Calculated properties

compound	space group	case	theory	remark	result
atomic I adlayer on Rh(111)	-	1.01 nm² surface supercell	rev-vdW-DF2	-	mean formation energy per adsorbate (1.0 per nm², against I2(g)) -2.28 eV; mean formation energy per adsorbate (2.0 per nm², against I2(g)) -2.26 eV; mean formation energy per adsorbate (3.0 per nm², against I2(g)) -2.24 eV; mean formation energy per adsorbate (4.0 per nm², against I2(g)) -2.23 eV; mean formation energy per adsorbate (5.0 per nm², against I2(g)) -2.11 eV; mean formation energy per adsorbate (6.0 per nm², against I2(g)) -1.96 eV
single Cu atom on freestanding h-BN monolayer with a 21.8° tilt grain boundary of pentagon-heptagon (5-7) pairs containing N-N bonds	-	as adsorbed, incident from above, supercell with 96 atoms in the sheet	r2SCAN+rVV10	the cell has a second, opposite boundary	highest filled level relative to the vacuum (on the atom's side) -4.16 eV; lowest empty level relative to the vacuum (on the atom's side) -2.60 eV
porous organosilicate glass (SiCOH) with two methyl groups to three Si (modelled as Si27C18O45H54)	-	one HF molecule, at one cell's bottleneck, centred 2.59 Å from the nearest atom of the undisturbed glass, closest contact H to O 2.27 Å	r2SCAN+rVV10	the glass is a bond-switching model; a lower path may be missing	length of the hop over the barrier 5.8 Å; largest net move of an atom of the glass in the hop over the barrier 0.3 Å; barrier of that single hop from its shallower side (at coarser settings) 0.17 eV; barrier of that single hop from its deeper side (at coarser settings) 0.23 eV
Al/Nb co-substituted Pca2₁ Hf0.5Zr0.5O2 (Al on 12.5% of cation sites, Nb on 12.5% of cation sites)	-	fully relaxed, single Hf12Zr12Al4Nb4O64 SQS	r2SCAN+rVV10	-	mean Bader charge of Al 2.60 e; mean Bader charge of Hf 2.73 e; mean Bader charge of Zr 2.69 e; mean Bader charge of Nb 2.87 e; mean Bader charge of O -1.36 e
Er-substituted polar orthorhombic ZrO2 with Er on 12.5% of cation sites and 3.12% of the O sites vacant to compensate it	-	stress-free, one Zr28Er4O62 SQS, monodomain, 1 = long axis, 3 = polarization direction with fluorite as the nonpolar reference	PBEsol	not checked against measurements; a more distorted form of the stress-free polar phase is lower	elastic constant C44 67 GPa; elastic constant C55 66 GPa; elastic constant C66 96 GPa
anatase TiO2	I4_1/amd	(V_O + Al_Ti) complex, charge +2, spin 1/2, about C1 symmetry, nucleus: O with 3 Ti at 1.92 to 2.00 Å, 2.73 Å from the atom with the most spin	HSE06	the defect's images may have set the spin's place	principal ¹⁷O hyperfine value (smallest in size) -1.91 MHz; principal ¹⁷O hyperfine value (middle in size) -2.06 MHz; principal ¹⁷O hyperfine value (largest in size) -19.6 MHz; core-polarization part of the isotropic ¹⁷O hyperfine coupling 4.84 MHz
α-cristobalite SiO2(101) with 4.9 single silanols per nm²	-	band of the bend of CH bonded to two C and Ru (mixed with the C-C stretch of CH bonded to two C and Ru; the highest in wavenumber of 5 such; 2 modes per cell) at the reacting site after the step O-H* + RuCp2 → O-Ru(C5H5)* + CpH, 1.6 nm² cell	PBEsol	not checked against measurements; the product may have lower forms; rough, from few k-points	infrared intensity (per cell, summed over both in-plane directions) 2.9 km/mol
amorphous indium gallium zinc oxide with an atomic ratio of In:Ga:Zn = 1:3:6	-	interstitial H (charge 0; as H on metal; nearest metals Zn at 1.8 Å, Zn at 2.4 Å, Ga at 2.7 Å, Ga at 2.8 Å and In at 3.3 Å)	r2SCAN	not checked against measurements; a learned potential made the glass; the structure isn't a minimum in HSE06; this form is never the stable one in HSE06	standard deviation of the whole ESR pattern from In, Ga and H hyperfine splittings 18.6 mT; standard deviation of the whole ESR pattern from In, Ga and H hyperfine splittings (without the nucleus that adds most) 1.5 mT; participation ratio of the spin (as a share of a cell of about 150 atoms) 0.030
reaction IrO(Cp)* → Ir(Cp)* + O* on Ir(211)	-	-	rev-vdW-DF2	-	Ir-O distance in the transition state (breaking bond) 2.44 Å; magnitude of the transition state's imaginary frequency (rigid slab) 166 cm-1; net Bader charge on the adsorbate in the transition state -0.67 e; zero-point correction to the forward barrier -0.03 eV
HfF4 adsorbed on bare α-MoO3(010)	-	coverage 0.77 per nm², intact	ωB97M-V//r2SCAN+rVV10	not checked against measurements	adsorption energy (negative if bound) -0.84 eV
the gas-phase dissociative ionization e⁻ + RuH2(CO) → RuH2⁺ (rearranged) + CO + 2 e⁻	-	-	B2GP-PLYP-D3(BJ)//ωB97X-D3(BJ)	not checked against measurements	thermochemical threshold energy at 0 K 10.07 eV
bare C54-TiSi2(001)	-	reaction Hf(NMe2)4 → C8H23HfN4* + H* (by C-H scission; Hf(NMe2)4 = tetrakis(dimethylamido)hafnium) at a full inhibitor layer of butanal (bound by butanal → C4H7O* + H*; 3.8 per nm²), less one molecule per cell,, 1.57 nm² cell	r2SCAN+rVV10	the inhibitors move aside, over an unknown barrier; the slab has a lower form	Bader charge of the reacting Ti atom at the transition state 1.24 e; Bader charge of the reacting Si atom at the transition state -0.56 e; Bader charge of the reacting C atom at the transition state 0.59 e; Bader charge of the reacting H atom at the transition state -0.37 e
4H-SiC (P63mc) with As on 0.781% of the C sites (3.8×10²⁰ cm⁻³)	-	periodic array of neutral dopants, site beside 4 Si (hexagonal), at the undoped r2SCAN lattice, site symmetry 3m, no spin-orbit coupling	LAK on r2SCAN geometries	not checked against measurements; another form is close in energy, and other methods may prefer it	shift on doping of the lowest level into which the conduction band edge splits -0.216 eV; spectral weight of the lowest level into which the conduction band edge splits 24 %; shift on doping of the second-lowest level into which the conduction band edge splits -0.011 eV; spectral weight of the second-lowest level into which the conduction band edge splits 72 %
amorphous oxide of In and Ga in the atomic ratio 1:1	-	In atom (with a share of the trapped electrons; neighbours O at 2.12, 2.31, 2.34, 2.37 and 2.48 Å; nearest metal In at 2.98 Å; 1.89 Å from the defect) at an O vacancy (charge 0; the missing O was bonded to 3 In; nearest metals In at 1.7 Å, In at 1.9 Å, In at 2.6 Å, Ga at 3.4 Å and Ga at 3.5 Å)	LAK on r2SCAN geometries	such values missed their lab check, which had only other elements; a learned potential made the glass	quadrupole coupling C_Q of ¹¹⁵In -276 MHz; field-gradient asymmetry η 0.23
gaseous Ir(Me-amd)(C2H4)	-	name: (N,N'-dimethylacetamidinato)(ethylene)iridium	ωB97M-V//ωB97X-D3(BJ)	-	Ir 5d share of the extra electron's orbital in the relaxed anion 69 %; Ir 6s share of the extra electron's orbital in the relaxed anion 23 %; C 2p share of the extra electron's orbital in the relaxed anion 6 %; root-mean-square radius of the extra electron's orbital in the relaxed anion 1.5 Å
the aqueous cleavage of the Ga-O bond of [Ga(H2O)5-OH2]³⁺ by water	-	3 further explicit waters, in pure water, water exchange	ωB97M-V/C-PCM//B3LYP-D4	this method missed its lab check; the change with temperature is unreliable; continuum solvation is poor at so high a charge; ωB97M-V's barriers on metals are below measured ones	log10 of the Eyring rate per bond in s⁻¹ (80 °C, in pure water) 2.8; log10 of the Eyring rate per bond in s⁻¹ (160 °C, in pure water) 4.6